[GGA-PBEsol] orthorhombic NRhZr₃ (space group Cmcm), (1 1 0) surface, 9.4-Å-thick slab: γ_surf = 2.17 J m-2
[rMS-RPBEl] Sc3PdNi2 (space group P4/mmm) (remark: doubtful: it includes the strain energy of another functional's geometry): formation energy per atom = -0.62 eV/atom